First-principles data

hydroxylated α-cristobalite SiO2(101) (single silanols, 4.9 OH/nm²), band of the Si-O stretch of OH bonded to Si (mixed with the motion of the slab's own bonds; the lower in wavenumber of 2 such; one mode per cell) at the reacting site after the step O-Hf(C5H5)(NMe2)2* → O-HfH(C5H5)(NMe2)* + MeN=CH2 (earlier: HfCp(NMe2)3 binds at O-H and loses NMe2 as HNMe2), simulation cell of 1.6 nm²
functional: r²SCAN+rVV10
remark: not checked against measurements; the product may have lower forms
infrared intensity per cell for polarization perpendicular to the surface: 57 km/mol